Computed values

With scalar-relativistic CCSD(T), we obtain for a neutral Ne atom interacting with a neutral Rh atom in vacuum (energies in the center-of-mass system, collision at zero impact parameter, lowest state found) (remark: not checked against measurements) a classical turning point at 1 eV of 2.019 angstrom, a classical turning point at 10 eV of 1.432 angstrom, a classical turning point at 30 eV of 1.191 angstrom, a classical turning point at 300 eV of 0.688 angstrom, a classical turning point at 1000 eV of 0.4816 angstrom and a classical turning point at 3000 eV of 0.3154 angstrom.